DFT results

| compound | space group | case | theory | remark | result |
|---|---|---|---|---|---|
| monoclinic CdHg$_{4}$ZnTe$_{6}$ | Cm | - | r2SCAN | doubtful: the gap is so narrow that the bands may be crossed or inverted | theoretical minimum vertical band gap 0.075 eV |
| rhombohedral Li$_{2}$ZrTeO$_{6}$ | R3 | +1.6% equibiaxial strain in (0001) | LDA+SOC | doubtful | m$_{h}$* (harmonic average over directions) 2.112 mₑ |